Compound & Case & Functional & Quadrupole coupling eQVzz/h of ¹⁴N [MHz] & Net spin on the atom (in its Voronoi cell) [electrons] \\
\hline
bixbyite Y$_2$O$_3$ & nitrogen–vacancy complex (N$_\text{O}$–V$_\text{Y}$), charge -3, spin 1/2, on the Y site with 6 O at a mean 2.28 Å, about C1 symmetry, nucleus: N with 3 Y at 2.22 to 2.31 Å, part of the defect and with the most spin & r2SCAN on HSE06 geometries & 6.71 & 0.895 \\